Simulation summary

1. Al₂BGaN₄ [Pmn2₁, orthorhombic]: r²SCAN formation energy per atom -1.17 eV per atom
2. CsF₁₃Zr₃ [R-3m, rhombohedral]: r2SCAN+rVV10 compression modulus 44 GPa
3. B8 BeSe: r²SCAN cell volume per atom 14.8 Å3/atom
4. NaInSnO4 [Pmc21], (010) surface: r²SCAN valence band maximum below the vacuum level 6.76 eV
5. Co₄MnSi₃ [P4/mmm, tetragonal]: r²SCAN formation energy per atom -0.46 eV per atom
6. BeGa2SiN4 [Pmn21]: r²SCAN formation energy per atom -1.00 eV per atom
7. AuPtYZn [F-43m, cubic]: r2SCAN+rVV10 net magnetization 0.00 μB per atom
8. CdClHO [P3m1, trigonal]: r2SCAN+rVV10 density ρ 4.64 g cm⁻³, E_compound − E_competing phases 5 meV/atom, cohesive energy 3.28 eV per atom
9. Ga₂RhV [P4/mmm, tetragonal]: r²SCAN formation energy per atom -0.45 eV per atom
10. AsFe₃₂S₂₃Se₈ [Cmm2, orthorhombic]: r²SCAN net magnetization 0.00 μB per atom
11. chalcopyrite CuAlS2 [I-42d]: r²SCAN orientationally averaged coefficient of linear thermal expansion αL at 300 K from fully quasiharmonic r²SCAN calculations 8.6 ×10⁻⁶ K⁻¹, percentage of the positive CTE contribution offset by negative-Grüneisen modes at 300 K (r2SCAN) 1 %, min. directional CLTE (r2SCAN, 300 K) 4.6 ×10⁻⁶ K⁻¹, largest principal thermal expansion coefficient at 300 K calculated with r2SCAN 10.1 ×10⁻⁶ K⁻¹
12. MoNO₇Se [P1, triclinic]: r2SCAN+rVV10 density ρ 3.39 g cm⁻³, E_compound − E_competing phases 76 meV/atom, cohesive energy 4.40 eV per atom
13. Ge₂N₄Ti [R-3, rhombohedral]: r²SCAN cell volume per atom 12.9 Å3/atom
14. Al₂MnSn [Pmmn, orthorhombic]: r²SCAN net magnetization 0.00 μB per atom
15. AlBaSn₃ [P3, trigonal]: r²SCAN computed VBM–CBM gap 0.00 eV
16. C₃Re₂Ta₂ [R-3m, rhombohedral]: r²SCAN net magnetization 0.00 μB per atom